DFT results

When SiGe (F-43m) with Al on 1.56% of the Ge sites (3.7×10²⁰ cm⁻³) (ordered alloy, periodic array of neutral dopants, at the undoped r2SCAN lattice, no spin-orbit coupling) is calculated with LAK on r2SCAN geometries (remark: the same calculation in HSE06 missed its lab check), the optical effective mass m*_opt (undoped host, rigid bands, same hole concentration) is 0.314 m₀ and the bare plasma energy for the same number of holes in the rigid bands of the undoped host is 1.27 eV.
When the band of the C-C stretch of CH bonded to two C and Hf (mixed with the skeletal bend at Hf bonded to five C, N and two O; the lower in wavenumber of 2 such; one mode per cell) at the reacting site after the step O-H* + O-Hf(C5H5)(NMe2)2* → (O)2Hf(C5H5)(NMe2)* + HNMe2 (earlier: HfCp(NMe2)3 binds at O-H and loses NMe2 as HNMe2) on amorphous SiO2 with 4.1 OH/nm² (cell covering 1.5 square nanometres) is calculated with rev-vdW-DF2 (remark: not checked against measurements; one small patch, and a learned potential made the glass; the product may have lower forms), the infrared intensity I_⊥ (per cell, field perpendicular to the surface plane) is 2.1 km/mol.
When the 4-formula-unit perovskite SrTiO3 cell containing 2 Y in place of Ti and 1 vacant O site (most stable configuration found, stress-free, Pm symmetry, pseudocubic setting (a ≤ b ≤ c)) is calculated with GGA-PBEsol (remark: the same calculation in r2SCAN+rVV10 missed its lab check; omits the quantum motion that keeps real SrTiO3 non-polar), the soft-mode frequency (E ∥ a) is 143 cm⁻¹, the polar soft-mode frequency ω_SM along b is 220 cm⁻¹, the c-axis soft-mode frequency is 139 cm⁻¹, the relative weight of the soft mode in the phonon part of the permittivity (E ∥ a) is 0.15, the fraction of the b-axis ionic permittivity due to the soft mode is 0.13 and the relative weight of the soft mode in the phonon part of the permittivity (E ∥ c) is 0.33.
When a Ga atom (bonded to 4 O at 1.82 to 1.88 Å) (the higher in coupling of 2 such) in low-density amorphous structure of InGaZnO4 at 4.75 grams per cubic centimetre (quenched structure 4, no defects) is calculated with LAK on r2SCAN geometries (remark: such values missed their lab check; a learned potential made the glass; the sign means little, as η is near 1), the quadrupole interaction constant C_Q of the ⁷¹Ga nucleus is 16.1 MHz.
We ran r2SCAN-D4//ωB97X-D3(BJ) on the gas-phase dissociative electron attachment e⁻ + SiH3(NEt2) → SiH3 + NEt2⁻ (remark: not checked against measurements) and found that its thermodynamic energy threshold E_thr at 0 K is 2.78 eV.
We ran harmonic transition-state theory on RPBE//rev-vdW-DF2 on the reaction NH2* → NH* + H* on Al/Ni-terminated NiAl(110) and found that its log10(k_f/s⁻¹) at 200 °C is 3.3, its log10(k_f/s⁻¹) at 300 °C is 5.0, its log10(k_f/s⁻¹) at 400 °C is 6.2 and its log10 of the reverse rate constant in s⁻¹ at 300 °C, per site at unit coverages is 4.0.
We ran HSE06 on r2SCAN geometries on an In atom (neighbours O at 2.07, 2.08, 2.10, 2.15 and 2.19 Å; nearest metal Ga at 2.86 Å; 2.41 Å from the defect) at an O vacancy (charge +1; the missing O was bonded to 1 In and 3 Zn; nearest metals Zn at 1.7 Å, Zn at 1.7 Å, Zn at 1.9 Å, In at 2.4 Å and Ga at 3.6 Å) in amorphous In-Ga-Zn-O (In:Ga:Zn = 1:1:4) (remark: not checked against measurements; a learned potential made the glass; this method's Ga and In couplings were 30 to 70% too small in two measured radicals; the isotropic part lacks core polarization; this form is never the stable one in HSE06) and found that its isotropic ¹¹⁵In HFCC is -43.8 MHz, its smallest-magnitude principal value of the ¹¹⁵In hyperfine tensor is -37.8 MHz, its intermediate-magnitude principal value of the ¹¹⁵In hyperfine tensor is -46.7 MHz and its principal hyperfine parameter A_ii of ¹¹⁵In (largest in magnitude) is -47.0 MHz.
When an O atom (bonded to 1 In and 2 Ga; 3.65 Å from the defect) at interstitial H (charge -1; as a hydroxyl; nearest metals Zn at 2.3 Å, Zn at 2.5 Å, In at 2.5 Å, In at 2.8 Å and Ga at 3.0 Å) in amorphous In-Ga-Zn oxide (In:Ga:Zn = 3:1:1) is calculated with r²SCAN (remark: such values missed their lab check; a learned potential made the glass; metals trap two of the electrons, and in HSE06 such forms are almost never as stable as charge +1; includes a lasting rearrangement of the glass), the oxygen-17 quadrupolar coupling C_Q is 4.02 MHz and the quadrupole asymmetry parameter η is 0.46.
When the ligand-loss step Al(CH3CH(CH2)CH3)3Br(ad) → Al(CH3CH(CH2)CH3)2Br(ad) + CH3CH(CH2)CH3(ad) on the Al-terminated Al3Ti(110) slab is calculated with RPBE//rev-vdW-DF2 (remark: this method puts whole depositions too far uphill), the reaction energy with each species adsorbed separately is -0.22 eV.
We ran CCSD(T)//ωB97X-D3(BJ) on the dissociative attachment of a free electron to WO2F (gas phase, products WO2⁻ and F) (remark: not checked against measurements; some of this molecule's thresholds have a large triples correction; spin-contaminated) and found that its thermodynamic energy threshold E_thr at 0 K is 4.08 eV.
When an As substitutional on N in beta-silicon nitride (N site surrounded by 3 Si atoms averaging 1.73 Å away, m_tot(q = +2) = 0 μB, m_tot(q = +1) = 1 μB) is calculated with HISS (remark: one charge is never the lowest (negative U); other motions may carry the capture; such barriers missed their lab check, and real ones can be far lower), the Marcus barrier height for hole trapping at the defect with charge +1 is 0.02 eV.
When an antipolar o-ZrO2 (010) film (Pbca, freestanding, 2 cation layers thick) (indices based on a 10.1 × 5.3 × 5.1 Å unit cell, bare surfaces) is calculated with r2SCAN+rVV10 (remark: not checked against measurements; the film left that phase as it relaxed, and what it became depends on the search), the separation of cation layers 1 and 2 (layer 1 outermost, mean of the two faces) is 2.331 Å.
When the reaction Hf(NMe2)4 → Hf(NMe2)3* + NMe2* (Hf(NMe2)4 = tetrakis(dimethylamido)hafnium) at a full inhibitor layer of HCOOH (bound by HCOOH → CHO2* + ½ H2; 7.4 per nm²), less one molecule per cell, on W(110) (clean surface) (cell footprint 1.48 nm²) is calculated with r2SCAN+rVV10 (remark: the inhibitors move aside, over an unknown barrier), the r‡(Hf–N) for the reacting atoms is 2.29 Å and the r‡(N–W) for the reacting atoms is 3.42 Å.
When layered hexagonal (held flat) AlN (clamped to the wurtzite phase's (0001) plane at +2% biaxial strain) is calculated with HSE06 on r2SCAN+rVV10 geometries (remark: this method missed its lab check), the calculated E_gap is 4.93 eV.
We ran scalar-relativistic r2SCAN on an isolated pair of neutral As and Se atoms (lowest electronic state found, spin-unrestricted) and found that its ⟨S²⟩ at 1.2 Å is 0.76, its ⟨S²⟩ at 1.3 Å is 0.76, its ⟨S²⟩ at 1.4 Å is 0.76, its ⟨S²⟩ at 1.5 Å is 0.76, its ⟨S²⟩ at 1.6 Å is 0.76 and its ⟨S²⟩ at 1.8 Å is 0.76.
When the reaction Zn* + 2 F* + THF(g) → Zn vacancy + ZnF2(THF)(g) at a top Zn atom (originally bonded to 4 F and 1 O) on (10-10) surface of fluorinated wurtzite-type ZnO, 11.9 F atoms/nm² (simulation cell with a 1.34 nm² cross-section parallel to the surface) is calculated with r2SCAN+rVV10 (remark: not checked against measurements; the surface is metastable, as it has a lower form), the total reaction energy per atom removed is 1.86 eV.
We ran PBE0-D3(BJ)//ωB97X-D3(BJ) on the gas-phase dissociative electron attachment e⁻ + GaHMeCl → GaHMe + Cl⁻ (remark: not checked against measurements) and found that its thermodynamic energy threshold E_thr at 0 K is 1.07 eV.
We ran transition-state theory on optB88-vdW//r2SCAN+rVV10 on the reaction Ru(chd)(CO)3 → Ru(chd)(CO)2* + CO* (Ru(chd)(CO)3 = tricarbonyl(1,3-cyclohexadiene)ruthenium) at a full inhibitor layer of butylphosphonic acid (bound by BuPO3H2 → PC4H10O3* + ½ H2; 5.6 per nm²) on bare TiN(100) slab (supercell area 1.78 nm², p_gas = 10 Pa) (remark: not checked against measurements; a surface atom is drawn up, over an unknown barrier; from a constrained structure, not a true saddle; its electronic state is in doubt; with estimated vibrations) and found that its log10 of the rate constant from the adsorbed state in s⁻¹ at 250 °C is -72.6.
When the etch step *RuO2Cl + *Cl → RuO2Cl2(g) (the Ru is an adatom, and takes Cl from the terrace) on Ru(0001) with a terrace Cl coverage of 1.0 nm⁻² (simulation cell with a 1.01 nm² cross-section parallel to the surface) is calculated with RPBE//r2SCAN+rVV10 (remark: not checked against measurements; the initial surface has a lower form), the net reaction energy after product desorption is 3.95 eV.
We ran GGA-PBEsol on Cl substituting for Co at the Σ9 (221)[1-10] symmetric tilt grain boundary in fluorite CoSi2 (Γ = 1/1.27 atoms/nm²) (remark: not checked against measurements) and found that its Rice-Wang ΔW_sep per solute, no solute migration to a better surface site after cleavage (< 0 embrittling) is -3.82 eV.
When Si–N bond scission by H3PO4 in water for the SiH(NH2)2–NHSiH3 cluster model of H-rich SiN_x or polysilazane (3 additional explicit water molecules, 1 M etchant, associative pathway, not the lowest path found) is calculated with ωB97M-V/SMD//B3LYP-D4 (remark: this method missed its lab check; ωB97M-V's Si-N barriers are far below those from measured etch rates), the effective activation Gibbs energy at 25 °C (maximum rise above the lowest preceding minimum, reactants included) is 28.6 kJ/mol.
We ran RPBE on rescaled rev-vdW-DF2 geometries on Ta in place of one Ir atom 0.7 Å below the stepped Ir(211) surface (remark: the same calculation in rev-vdW-DF2 missed its lab check on pure metals) and found that its formation energy of substitutional Ta on the Ir site (referenced to the elemental solids) is -2.05 eV and its E_seg (vs. equivalent site 4.6 Å deep, negative when this site is preferred) is -0.09 eV.
We ran HSE06+rVV10 on r2SCAN+rVV10 geometries on free-standing defect-free H-phase MoS2 monolayer with one Al adatom, at 6% biaxial tensile strain (remark: the same calculation in r2SCAN+rVV10 missed its lab check) and found that its E_sheet + E_free atom − E_sheet+atom at the most stable site is 2.75 eV and its penetration transition-state energy vs. free atom is -1.89 eV.
We ran PBEsol on rescaled RPBE geometries on interstitial Cl in Ni [Fm-3m] (ferromagnetic, under 1 bar of Cl2, if no compound forms) (remark: not checked against measurements) and found that its common logarithm of the equilibrium Cl-to-host atom ratio in solid solution at 100 °C is -64.0, its common logarithm of the equilibrium Cl-to-host atom ratio in solid solution at 400 °C is -37.7 and its common logarithm of the equilibrium Cl-to-host atom ratio in solid solution at 800 °C is -25.4.